Calculated properties

Calculations on the reactant complex of the gas-phase reaction Al(CH3CH(CH3)O)(CH3)2 + cyclo[NHSiH2NHSiH2] → Al(cyclo[NSiH2NHSiH2])(CH3CH(CH3)O)(CH3) + CH4 (singlet; second reactant: a molecular model of a silazane ring of two Si; surface modeled: silicon nitride) with ωB97M-V//ωB97X-D3(BJ) (remark: not checked against measurements; a structure keeps a stray imaginary mode) yield an enthalpy at 298 K relative to the separated reactants of -93.7 kJ/mol.
Calculations on the product-complex minimum on the gas-phase potential energy surface for the protolysis RhF6 + N2H4 → Rh(NH2NH)F5 + HF (quartet electronic state) with PW6B95-D3(BJ)//ωB97X-D3(BJ) (remark: not checked against measurements) yield an enthalpy at 298 K relative to the separated reactants of -346.1 kJ/mol.